Ta4GeB (P4/mcc) by r²SCAN => bulk modulus 232 GPa